Simulation summary

Within transition-state theory on ωB97M-V//r²SCAN+rVV10, the reaction [C2H6N]* + MoO2Cl2 → Cl* + [C2H6N]MoO2Cl at a full inhibitor layer of (dimethylamino)trimethylsilane (bound by SiMe3(NMe2) + F* → C2H6N* + SiC3H9F; 2.5 per nm²), less one molecule per cell, on a-HfO2 (F coverage: 6.7 nm⁻²) (1.19 nm² cell, gas at 10 Pa) (remark: not checked against measurements; one patch of a glass that a learned potential made; the slab has a lower form; with estimated vibrations) is found to have a log10(k/s⁻¹) from the adsorbed state at 400 °C of -3.3. Within transition-state theory on optB88-vdW//r²SCAN+rVV10, the reaction Ru(PhEt)(Et-chd) → Ru(PhEt)* + Et-chd* (Ru(PhEt)(Et-chd) = (1-ethyl-1,4-cyclohexadiene)(ethylbenzene)ruthenium) at a full inhibitor layer of butanethiol (bound by BuSH → C4H9S* + ½ H2; 6.1 per nm²), less one molecule per cell, on clean Cu(111) surface (1.48 nm² cell, gas at 10 Pa) (remark: not checked against measurements; a surface atom is drawn up, over an unknown barrier; from a constrained structure, not a true saddle; its electronic state is in doubt; the inhibitors move aside, over an unknown barrier; with estimated vibrations) is found to have a log10(k/s⁻¹) from the adsorbed state at 250 °C of -19.5.